wurtzite GaN (space group P63mc), Cd on Ga's site next to Sc on Ga's site, charge 0, spin 1/2, about Cs symmetry, nucleus: Sc with 4 N at 2.04 to 2.07 Å, part of the defect, 5.2 Å from the atom with the most spin by DD-PBE0 on HSE06 geometries → spin density integrated over the atom's Voronoi cell 0.006 electrons
amorphous Ga-Zn oxide (Ga:Zn = 1:5), Zn atom (bonded to 4 O; 4.00 Å from the defect) at an O vacancy holding two H (charge +2; as one H on metal and a hydroxyl; the missing O was bonded to 4 Zn; nearest metals Zn at 1.9 Å, Zn at 2.0 Å, Zn at 2.4 Å, Zn at 2.7 Å and Zn at 3.5 Å) by LAK on r2SCAN geometries (remark: such values missed their lab check; a learned potential made the glass) → electric quadrupole interaction constant C_Q(⁶⁷Zn) -21.4 MHz
perovskite-type BaTiO₃ with 2 N and 1 vacancy, both on the O sublattice, per 8 formula units, most stable of the configurations tested, unstressed, P1 space group by r2SCAN+rVV10 (remark: not checked against measurements) → VBM O fraction 0.53, VBM N fraction 0.36, VBM Ti fraction 0.08, Ti-projected weight of the conduction band edge 0.92, O-projected weight of the conduction band edge 0.07
the reaction Ni(CH2CHCH2)2* → Ni(CH2CHCH2)* + CH2CHCH2* on Ni/Si-terminated NiSi(111) precovered with 5.2 Cl per nm², 1.16 nm² cell by optB88-vdW//rev-vdW-DF2 (remark: the same calculation in rev-vdW-DF2 missed its lab check on clean surfaces' barriers; the layer rearranges into a higher form than its reference, and a lower one may exist; the search may have missed a lower arrangement of the layer) → activation energy (E_a) relative to the adsorbed reactant state 0.10 eV, transition-state energy referenced to the vapor-phase reactant -1.60 eV